V_O defect in amorphous InGaZnO4 generated with a cooling rate of 270 K/ps, 168-atom sample no. 4 by HSE06 (relaxed in HSE06) (remark: a learned potential made the glass; not checked against measurements; the RPA puts such levels lower in energy) → transition level below conduction band (+2/0, between each charge's most stable site) -0.36 eV
low quartz (SiO2), carbon–gallium defect pair (C_Si–Ga_Si), charge 0, spin 1/2, about C1 symmetry, nucleus: O with 1 Si at 1.66 Å, with the most spin by r2SCAN on HSE06 geometries → quadrupole coupling eQVzz/h of ¹⁷O -15.6 MHz, net spin on the atom (in its Voronoi cell) 0.906 electrons
Mo at the interface of a Σ7 (0001) twist bicrystal of hcp Ru, substituting for Ru, 0.75 solute atoms per nm² by PBEsol + Landauer transport (remark: the same calculation in r2SCAN missed its lab check on pure metals' clean boundaries; may not be converged) → specific resistance added to the clean boundary's 0.009 fΩ m², specific resistance 0.634 fΩ m², mean electron reflection probability 51.5 %, Landauer conductance per area 0.8124 ×10¹⁵ S/m²
Bi_3 on Si(100)-(2×1) fully terminated by H at one H per dimer atom, lowest form found, unreacted with the surface by r2SCAN+rVV10 (remark: this method missed its lab check; rests on an intact structure that is metastable against reacting with the surface) → binding energy per atom against isolated adatoms (positive if bound) 1.37 eV, energy to detach one atom as an isolated adatom 2.08 eV, binding energy per atom against free atoms (positive if bound) 1.63 eV
Er-doped anatase TiO2 with 2 Er substituting for Ti and 1 oxygen vacancy per 16 formula units, lowest arrangement found, stress-free, space group P1 by HSE06 on r2SCAN+rVV10 geometries (remark: not checked against measurements; the anatase cell is probably only metastable; 4f levels left out) → calculated band gap 3.8 eV